First-principles data

Calculations on GeLi<sub>2</sub>S<sub>3</sub> [Cc] with DFT (PBEsol) yield an average of the 4 shortest interatomic distances from the Li site of 2.423 Å.